First-principles data

At the r2SCAN+U level, GeV2O6 (space group P-1) (at 600 K) shows a cubic-to-harmonic force ratio in percent at classical thermal displacements of 20, a four-phonon percentage of the total scattering rate of heat-carrying phonons of 8 and a Wigner coherence term as a percentage of total κ_L of 12.
At the r²SCAN level, BaCeN2 (space group P63/mmc) (at 300 K) shows a cubic-to-harmonic force ratio in percent at classical thermal displacements of 14, a four-phonon percentage of the total scattering rate of heat-carrying phonons of 9 and a Wigner coherence term as a percentage of total κ_L of 11.
According to r²SCAN, LaGeSbO6 (space group P312) (at 600 K) has a cubic-to-harmonic force ratio in percent at classical thermal displacements of 19, a four-phonon percentage of the total scattering rate of heat-carrying phonons of 9 and a Wigner coherence term as a percentage of total κ_L of 9.
At the r²SCAN level, Na2Ho2B2TeO10 (space group P21/c) (at 600 K) shows a cubic-to-harmonic force ratio in percent at classical thermal displacements of 20, a four-phonon percentage of the total scattering rate of heat-carrying phonons of 15 and a Wigner coherence term as a percentage of total κ_L of 26.
According to r²SCAN, BaPr2CoS5 (space group I4/mcm) (at 300 K) has a cubic-to-harmonic force ratio in percent at classical thermal displacements of 18, a four-phonon percentage of the total scattering rate of heat-carrying phonons of 9 and a Wigner coherence term as a percentage of total κ_L of 16.
According to r²SCAN, ordered Ga0.75Al0.25N (space group P-43m) (at 600 K) has a cubic-to-harmonic force ratio in percent at classical thermal displacements of 19, a four-phonon percentage of the total scattering rate of heat-carrying phonons of 7 and a Wigner coherence term as a percentage of total κ_L of 1.
At the r²SCAN level, β′-Mg9Si5 (at 300 K) shows a cubic-to-harmonic force ratio in percent at classical thermal displacements of 21, a four-phonon percentage of the total scattering rate of heat-carrying phonons of 6 and a Wigner coherence term as a percentage of total κ_L of 21.
At the r2SCAN+rVV10 level, Bi2Te2S (space group R3m) (at 300 K) shows a cubic-to-harmonic force ratio in percent at classical thermal displacements of 21, a four-phonon percentage of the total scattering rate of heat-carrying phonons of 10 and a Wigner coherence term as a percentage of total κ_L of 9.